Computed values

compound	system	theory	remark	net Bader charge of the copper atom in the ground state [e]
clean Cu$_{2}$O(111)	surface Cu atom (bonded to 2 O, and to Cl of the adsorbate; level with the adsorbate-free surface's top heavy atom) beside reacted Si2Cl6 (split into Cl4Si2 (on Cu and O) and 2 × Cl (on Cu)), adsorbate coverage of 0.81 per nm²	r2SCAN on r2SCAN+rVV10 geometries	another termination may be more stable; the surface is metastable, as it has a lower form; other products may be lower	0.65